α-cristobalite SiO2(101) surface with 4.9 single silanol groups per nm², band of the Hf-Cl stretch of Cl bonded to Hf (one mode per cell) at the reacting site after the step O-HfCl3* + NH3 → O-HfCl2(NH2)* + HCl (earlier: HfCl4 binds at O-H and loses Cl as HCl), simulation cell of 1.6 nm²
functional: PBEsol
remark: not checked against measurements; another conformer than in r2SCAN+rVV10; the product may have lower forms; less sure, as it couples to atoms that were held; rough, from few k-points
in-plane infrared intensity Ix + Iy per cell: 22 km/mol